{"formula": "a-Si3N4 with 4.3 NH2/nm² and 4.3 NH/nm²", "case": "reaction C5H7O2* + H2 → Hacac + H* at a full inhibitor layer of acetylacetone (enol) (bound by Hacac + NH2* → C5H7O2* + NH3; 3.4 per nm²), lateral cell area: 1.16 nm²", "xc": "ωB97M-V//r²SCAN+rVV10", "remark": "r2SCAN+rVV10 missed its lab check on layers' densities and losses; its edge-sharing tetrahedra may be unusually reactive; one patch of a glass that a learned potential made; the slab has a lower form", "reaction energy from the separated reactants to the adsorbed products [eV]": 0.31, "ΔE, separated reactants → separated products [eV]": 1.10, "ΔE_des (gaseous product) [eV]": 0.78}
{"formula": "reaction CH2* + O* → CH* + OH* on the Rh(111) surface", "xc": "r²SCAN+rVV10//rev-vdW-DF2", "remark": "not checked against measurements; the slab's lower magnetic state isn't used", "ΔrE for separately adsorbed species [eV]": -0.37}
{"formula": "amorphous Hf2Si2O5N2 network", "case": "reaction Si-N + NH3 → Si-NH2 + H-N of one molecule with one Si-N bond, lowest value found among bonds of this type", "xc": "r²SCAN on r²SCAN+rVV10 geometries", "remark": "the same calculation in r2SCAN+rVV10 missed its lab check on reaction energies; a learned potential made the glass; the search is unsure in glasses with a metal", "overall reaction energy from the free gas molecule and guest-free glass to the product (negative if downhill) [eV]": -1.17}
{"formula": "CH2OH_ad → CH2_ad + OH_ad on NiSi(010) (Ni/Si-term., b < a < c)", "xc": "r²SCAN+rVV10//rev-vdW-DF2", "remark": "not checked against measurements", "ΔrE for separately adsorbed species [eV]": -1.48}